r2SCAN+rVV10 shifted to the HSE06 gap gives CrPSe2S2 (space group C2/m, no. 12) a calculated absorption onset energy minus bandgap of 0.51 eV, an energy at which direct absorption first reaches 10 per micrometre of 2.40 eV, a direct-transition absorption coefficient α(589 nm) of 5.9 per μm and an ideal solar conversion efficiency of a 0.5 micron thick PV cell without phonon-assisted absorption of 19.2 %.
DFT (r2SCAN) gives BiCuSF2 (space group Cmcm, no. 63) a hole eff. mass (a direction) of 0.63 mₑ, an effective mass of holes in the c direction of 1.2 mₑ and an effective hole mass parallel to b of 4.0 mₑ.
r2SCAN+U+rVV10 predicts that KVBr4 (space group P-1, no. 2) has a magnetic moment at the V site of 1.88 μB.
DFT (r2SCAN) gives MgRu2Sn (space group P4/mmm) a magnetic moment of 0.10 Bohr magnetons per atom.
r2SCAN+rVV10 predicts that C22H32N4O4 (space group P-1, no. 2) has a NN H–N separation of 1.02 Å, a NN H–O separation of 1.04 Å, a NN C–H separation of 1.08 Å, a NN C–O separation of 1.24 Å and a C–C nearest-neighbor distance of 1.38 Å.
DFT (r2SCAN) predicts that HfRhCuIn (space group F-43m, no. 216) has a Re(ε) at 633 nm of 0.86 and an imaginary part of the relative permittivity at 633 nm of 9.9.
DFT (r2SCAN) gives Y8CoGa2 (space group C2/m, no. 12) a 46 component of the elastic stiffness tensor in Voigt notation of 4.0 GPa.
DFT (r2SCAN) gives AmSb3O9 (space group Cmcm, no. 63) a NN Sb–O separation of 1.92 Å and a NN Am–O separation of 2.38 Å.